{"compound": "SeS", "space_group": "C2", "method": "PBE0@PBE", "calculated widest gap near the Fermi level [eV]": 2.392, "calculated gap between filled and empty levels [eV]": 2.392}